Simulation summary

Ga5Mn2(100) surface (space group P4/mbm), 13.0 Å film by HISS → DOS near E_F (about ±0.2 eV) 0.296 states/eV per atom, spin polarization P close to the Fermi level -20.12 %, maximum atom-resolved spin moment 4.183 μB
YHf2N3 (space group P-3m1), (11-20) surface, 9.7 Å film by DFT-PBEsol → DOS near E_F (about ±0.2 eV) 0.454 states/eV per atom
AlIrRuTi, (110)-oriented film, about 11 Å thick, with In for the outermost Al by SG4 → DOS near E_F (about ±0.2 eV) 0.545 states/eV per atom
Al2Zn3Mg2, (010)-oriented film, about 10 Å thick (on the ordered crystal's own axes) by HISS → DOS near E_F (about ±0.2 eV) 0.364 states/eV per atom
Ni7Ti6(10-11) surface (space group R-3m), 8.1 Å film by DFT (r2SCAN) → DOS near E_F (about ±0.2 eV) 1.082 states/eV per atom, spin polarization P close to the Fermi level 11.07 %, maximum atom-resolved spin moment 0.938 μB
Sn2Au3Pd4(100) surface (space group C2/m), 8.4 Å film by DFT (r2SCAN) → DOS near E_F (about ±0.2 eV) 0.425 states/eV per atom
In2Ca2SrGe(010) surface (space group Cmcm), 5.8 Å film by hybrid DFT (HSE06) → DOS near E_F (about ±0.2 eV) 0.377 states/eV per atom
Ga3CuSc2(11-20) surface (space group P3m1), 4.2 Å film by hybrid DFT (HSE06) → DOS near E_F (about ±0.2 eV) 0.525 states/eV per atom
Ga4Ca(100) surface (space group I4/mmm), 8.6 Å film by DFT (LDA) → DOS near E_F (about ±0.2 eV) 0.400 states/eV per atom
D022 Ni3Mo(100) surface, 7.1 Å film by HISS → DOS near E_F (about ±0.2 eV) 0.474 states/eV per atom
InMnTi2 (space group P4/mmm) by hybrid DFT (HSE06) → DOS near E_F (about ±0.2 eV) 0.236 states/eV per atom, Fermi-surface average of v_F 3.158 10⁵ m/s
LaYInGa (space group P4mm), (110) surface, 7.8 Å film by hybrid DFT (HSE06) → DOS near E_F (about ±0.2 eV) 0.914 states/eV per atom